Calculated properties

crystal & case & functional & zero-point correction to the activation barrier (from the adsorbed state) [eV] & zero-point correction to the transition-state energy (relative to the separated reactants) [eV] & zero-point correction to the adsorption energy before reaction [eV] & zero-point correction to the reaction energy (from the separated reactants to the separated products) [eV] \\
\hline
Si(111) with one H bonded to every outermost Si atom & etch step (*Si)3SiH + H2O(g) → (*Si)3Si(OH) + H2(g) (H2O replacing H), 1.15 nm² cell & r²SCAN+rVV10 & -0.08 & -0.05 & 0.03 & -0.14 \\